Crystal	Symmetry	System	Theory	Remark	Result
product complex of the gas-phase oxygen transfer Rh(acac) + N2O → RhO(acac) + N2	-	triplet; acac: acetylacetonate	PBE0-D3(BJ)//ωB97X-D3(BJ)	not checked against measurements; a ground state's spin is unsure	enthalpy at 298 K relative to the separated reactants -261.9 kJ/mol
fragmentation of adsorbed Ru(CO)4 into Ru(CO)3 and CO adspecies on Al-terminated RuAl(100)	-	-	optB88-vdW//rev-vdW-DF2	the same calculation in rev-vdW-DF2 missed its lab check; it probably has a faster way to split	activation barrier from the adsorbed reactant 0.03 eV; energy of the transition state relative to the gas-phase reactant -3.07 eV
Sc solutes at the symmetric Σ11 (113)[1-10] tilt boundary in fcc Rh	-	substituting for Rh, 2.78 solute atoms per nm²	DFT-r2SCAN	-	shortest Sc-Rh distance 2.69 Å; Bader charge of the Sc solute 1.60 e; expansion normal to the boundary, relative to the clean one 0.08 Å
rhombohedral ZnInGaO4	R3m	oxygen vacancies, ordered model, (1 Ga + 3 In)-coordinated O site, charge +2, no free-carrier scattering, 1e20 defects/cm³, 300 K, relaxation-time approximation	PBEsol (partly with r²SCAN force constants) + T-matrix and Boltzmann transport	the same calculation in r2SCAN missed its lab check on dopants that give free carriers; the defect's scattering is probably a little low; the real, disordered material conducts heat much less well; a lower structure may have been missed; this charge state may not be the stable one	phonon frequency (below which 50% of the heat is carried) 1.4 THz; phonon mean free path (below which 50% of the heat is carried) 230 nm
hydrogenated amorphous carbon (a-C:H) with 36% H (modelled as C96H54)	-	reaction C=C + HF → C(F)-CH of one molecule with one C=C bond, at one 1.32 Å bond picked as typical, with the attacked C bonded to 3 C, and the double bond's other C to 3 C at angles of 116° and 126° to the bond, with the molecule beside it, before it reacts	r²SCAN+rVV10	the glass is a bond-switching model	distance from the attacked C to the double bond's other C 1.32 Å; distance from the attacked C to the molecule's F 3.66 Å; distance from the molecule's F to the transferred H 0.95 Å; distance from the double bond's other C to the transferred H 2.83 Å
P4mm BaTiO3(001) ferroelectric capacitor with SrO-terminated SrRuO3(001) top and bottom electrodes in short circuit	-	17 cation planes thick, ending in TiO2, at -3% biaxial strain, cubic perovskite SrRuO3 strained to fit the film, abrupt single-domain model	PBEsol on r²SCAN+rVV10 geometries	the same calculation in r2SCAN+rVV10 missed its lab check; sensitive to spin; carriers spilled into the film in r2SCAN+rVV10, so barriers and fields reflect a pinned band edge, not the interface; includes any change in the interface's bonding	change in the electron barrier on polarization switching (pointing away from the electrode minus toward it) 1.30 eV
CaCo2Si2	I4/mmm	r2SCAN structure	PBEsol + Boltzmann transport with a constant relaxation time	the same calculation in r2SCAN missed its lab check on Hall coefficients for a constant mean free path	ordinary weak-field Hall coefficient at 295 K (negative if electron-like) (field along a) 2.85 ×10⁻¹⁰ m³/C; ordinary weak-field Hall coefficient at 295 K (negative if electron-like) (field along c) -1.23 ×10⁻¹⁰ m³/C; ordinary weak-field Hall coefficient at 295 K (negative if electron-like) (averaged over directions) 1.49 ×10⁻¹⁰ m³/C
RP-phase Sr3Ti2O7 co-doped with 2 K at the Sr site and 2 Ta at the Ti site per 2 f.u.	-	lowest arrangement found, stress-free, space group C2, the ideal Ruddlesden-Popper cell's axes a ≤ b, single domain at 0 K and fixed strain	DFT (LDA)	the same calculation in r2SCAN+rVV10 missed its lab check	permittivity between fields of ±1 MV/cm (along a) 81.4; polarization induced by 1 MV/cm (along a) 7.12 μC/cm²; energy density stored at 1 MV/cm (along a) 3.32 J/cm³
tetragonal MoSi2 (101) surface	I4/mmm	outer planes as cut: Si/Si/Mo/Si at depths of 0.0/1.0/2.0/3.0 Å, axes: 3.2 × 3.2 × 7.9 Å	r²SCAN+rVV10//rev-vdW-DF2	not checked against measurements	surface energy (at mid-range chemical potentials) 3.2 J/m2
zinc-blende GaP	F-43m	Ru-on-Ga substitution (RuGa), net spin 0 μB at charge +1 and 1 μB at charge 0	DD-r²SCAN + one-dimensional multiphonon theory with HSE06 coupling	other routes probably dominate; such values missed their lab check badly, and real capture can be far faster	direct multiphonon capture cross-section at 300 K (hole capture at charge 0) 5e-22 cm²
H⁺ fragment ion production via e⁻ + GeH(CF3) → Ge(CF3) + H⁺ + 2e⁻ in the gas phase	-	-	ωB97M-V//ωB97X-D3(BJ)	not checked against measurements	thermochemical threshold energy at 0 K 16.36 eV
α-Ga2O3	-	Ti-on-Ga substitution (TiGa), charge +1	DFT-PBEsol	-	on-site force constant of Ti (softest direction) 20.0 eV/Å²; on-site force constant of Ti (intermediate direction) 23.8 eV/Å²; on-site force constant of Ti (stiffest direction) 23.8 eV/Å²
heterobilayer with BN on top of polar CuBiP2Se6	-	√7×√7 on 1×1 cells, rotated by 19°, the polar layer strained to fit, the polar layer's dipole away from BN, which lies on its side without the Cu	optB86b-vdW	not checked against measurements	interlayer binding energy 18.57 meV/Å²; interlayer spacing between the facing atomic planes 3.440 Å; electrostatic potential step (vacuum above minus below) -0.120 V
a free-standing (101) film of 6 cation layers cut from tetragonal (P42/nmc) HfO2	-	indexed on a 3.6 × 3.6 × 5.2 Å cell, bare, doped with 1 Ti for Hf per 45 Å² cell, dopants in the outermost cation layer	r²SCAN+rVV10	not checked against measurements; includes the doped film's leaving its phase	solution energy (taking up rutile TiO2 and giving off monoclinic HfO2) -0.696 eV per Ti; change on doping in the vacuum-level step (face near the dopants minus far face) 2.41 eV
gaseous PbI4	-	name: lead tetraiodide	ωB97M-V without VV10//ωB97X-D3(BJ)	-	dipole moment 0.01 D
beta-Si3N4	-	Rh-on-Si substitution (RhSi), in its lowest form at each charge	DD-r²SCAN	not checked against measurements	relaxation volume (charge -1, Fermi level at the valence band top) 8.8 Å³; relaxation volume (charge -1, Fermi level at the conduction band bottom) 6.6 Å³
fcc Cu Σ5 (210)[001] symmetric tilt grain boundary with Cl segregant	-	substituting for Cu, 3.5 solute atoms per nm²	PBEsol + Landauer transport	the same calculation in r2SCAN missed its lab check on pure metals' clean boundaries; the solute changed the boundary's structure; may not be converged	specific resistance added to the clean boundary's 0.596 fΩ m²; specific resistance 0.735 fΩ m²; mean electron reflection probability 46.1 %; Landauer conductance per area 0.6263 ×10¹⁵ S/m²
amorphous gallium-zinc oxide (1:5 Ga:Zn)	-	O atom (neighbours Ga at 1.89 Å (which has 4 O), Zn at 1.89 Å (3 O), Zn at 2.01 Å (4 O), Zn at 2.06 Å (4 O)), defect-free, quenched sample 2	LAK ΔSCF on r²SCAN geometries	not checked against measurements; a learned potential made the glass	core-level O 1s binding-energy shift (relative to its element's mean in the defect-free film) 0.68 eV
gas-phase fragmentation of the SnCl(OH)2⁻ anion to SnCl(OH)⁻ and neutral OH	-	-	ωB97M-V//ωB97X-D3(BJ)	not checked against measurements	dissociation energy at 0 K 4.15 eV
(CH3)2NNH2* dissociation to CH3N(CH3)NH* + H* on the TiN(100) surface exposing both N and Ti	-	-	harmonic transition-state theory on optB88-vdW//rev-vdW-DF2	the same calculation in rev-vdW-DF2 missed its lab check on barriers	log10 of the forward rate constant in s⁻¹ (200 °C) 6.2; log10 of the forward rate constant in s⁻¹ (300 °C) 7.3; log10 of the forward rate constant in s⁻¹ (400 °C) 8.0; log10 of the backward rate constant in s⁻¹ (300 °C, per site at unit coverages) 6.8; log10 of the reaction probability per collision from the gas (300 °C) -0.4
gas-phase reaction NbI3 → NbI2 + I	-	-	CCSD(T)//PBE0-D3(BJ)	not checked against measurements	bond dissociation enthalpy at 298 K 282.9 kJ/mol
amorphous WO3 with 4.1 × 10¹⁴ OH/cm² (model of W native oxide)	-	reaction C2H5O* + H* → EtOH at a full inhibitor layer of ethanol (bound by EtOH + OH* → C2H5O* + H2O; 3.4 per nm²), 1.46 nm² cell	transition-state theory on rev-vdW-DF2//r²SCAN+rVV10	r2SCAN+rVV10 missed its lab check on layers' densities and losses; may be too low, as electrons probably enter the slab's coarsely sampled conduction band; one patch of a glass that a learned potential made; the loss may only thin the layer	log10 of the net rate per site in s⁻¹, ignoring competing reactions (150 °C) -3.4; log10 of the net rate per site in s⁻¹, ignoring competing reactions (250 °C) 0.8; log10 of the net rate per site in s⁻¹, ignoring competing reactions (350 °C) 3.6; log10 of the net rate per site in s⁻¹, ignoring competing reactions (450 °C) 5.6
cubic NiAl	Pm-3m	interstitial P (P(i)), most stable site, P next to 4 Ni and 4 Al	DFT-r2SCAN	rough, from a coarse k-mesh	relaxation volume 23.2 Å³
4H-SiC	-	Hg-on-Si substitution (HgSi), on the hexagonal site of Si, net spin 2 μB at charge 0 and 1 μB at charge -1	HISS	such values missed their lab check	vertical emission energy if radiative (electron capture at charge 0) 2.03 eV; vertical photoionization energy (electron release from charge -1) 2.71 eV; vertical emission energy if radiative (hole capture at charge -1) 0.97 eV; vertical photoionization energy (hole release from charge 0) 1.65 eV
gaseous Si(OMe)2(OtBu)⁺	-	singlet, cation of: (tert-butoxo)dimethoxosilicon	ωB97X-D3(BJ)	-	Hirshfeld charge on the Si atom 0.80 e; Hirshfeld charge on each methoxo ligand 0.04 e; Hirshfeld charge on the tert-butoxo ligand 0.12 e
YCp3 adsorbed on hydroxylated α-Al2O3(0001), with 15.3 bridging OH per nm²	-	coverage 0.73 per nm², intact	r²SCAN+rVV10	-	deformation energy of the surface 0.05 eV; deformation energy of the adsorbate 0.05 eV; interaction energy of the deformed adsorbate and surface -1.03 eV; nonlocal dispersion term of the adsorption energy -0.61 eV
gas-phase dissociative ionization e⁻ + InMe(OMe)2 → InMe(OMe) + OCH3⁺ (rearranged) + 2 e⁻	-	-	r²SCAN-D4//ωB97X-D3(BJ)	not checked against measurements	thermochemical threshold energy at 0 K 10.24 eV
CH3C(CH2)(O)C(CH2)CH2 on Ru(10-11)	-	-	r²SCAN+rVV10//rev-vdW-DF2	the same calculation in rev-vdW-DF2 missed its lab check	formation energy (against CH4(g), H2O(g) and H2(g)) 4.02 eV
the gas-phase oxidative addition Mo(CH2CHCH2)Cp(CO) + HCl → MoH(CH2CHCH2)CpCl(CO)	-	-	PW6B95-D3(BJ)//ωB97X-D3(BJ)	the same calculation in ωB97M-V missed its lab check on activation energies; part of the path wasn't followed, so the barrier may be higher	activation enthalpy at 298 K (from separated reactants, singlet path) -48.5 kJ/mol
(101)-oriented α-cristobalite SiO2 with a single-silanol surface concentration of 4.9 × 10¹⁴ cm⁻²	-	Ta atom (in C8H24N4Ta; bonded to 4 N, and to O of the surface) of the adsorbed product of the step O-H* + Ta(NMe2)5 → O-Ta(NMe2)4* + HNMe2, coverage 0.61 per nm²	r²SCAN+rVV10	the product may have lower forms	shortest bond length Ta-N 1.95 Å; longest bond length Ta-N 2.07 Å; bond length Ta-O (to the surface) 2.02 Å; height above the adsorbate-free surface's top heavy atom 2.0 Å
amorphous indium-zinc oxide (5:1 In:Zn)	-	In atom (with a share of the trapped electrons; neighbours O at 2.10, 2.13, 2.17 and 2.28 Å; nearest metal In at 2.83 Å; 4.34 Å from the defect) at interstitial H (charge -1; as a hydroxyl; nearest metals In at 2.4 Å, In at 2.7 Å, In at 2.7 Å, In at 2.7 Å and In at 2.8 Å)	DFT-r2SCAN	such values missed their lab check, which had only other elements; a learned potential made the glass; it may ionize in a larger cell; metals trap two of the electrons, and in HSE06 such forms are almost never as stable as charge +1	quadrupole coupling C_Q of ¹¹⁵In 268 MHz; field-gradient asymmetry η 0.57
aqueous cleavage of the Si-Si bond of SiH(OSiH3)2-SiH3 (a cluster model of silicon's native oxide) by F⁻	-	3 further explicit waters, etchant at 1 mol/L, associative path	ωB97M-V/SMD//B3LYP-D4	this method missed its lab check	Gibbs energy of the reactant complex relative to the separated reactants (25 °C) 30.5 kJ/mol; Gibbs energy of the first transition state relative to the separated reactants (Si-F forms, 25 °C) 39.7 kJ/mol; Gibbs energy of the first intermediate relative to the separated reactants (adduct, 25 °C) 22.0 kJ/mol; Gibbs energy of the second intermediate relative to the separated reactants (with the bond broken and a new group on the center, 25 °C) 35.2 kJ/mol; Gibbs energy of the third transition state relative to the separated reactants (Si-O forms, 25 °C) 48.7 kJ/mol; Gibbs energy of the third intermediate relative to the separated reactants (with the bond broken and a new group on the center, 25 °C) 46.8 kJ/mol